Na2PtH6 (No. 225) by r2SCAN -> density 4.28 g/cm³, energy above competing phases -87 meV/atom, cohesive energy 2.86 eV/atom
pyrochlore Lu2Sn2O7 by r2SCAN -> electronic permittivity by r2SCAN 4.06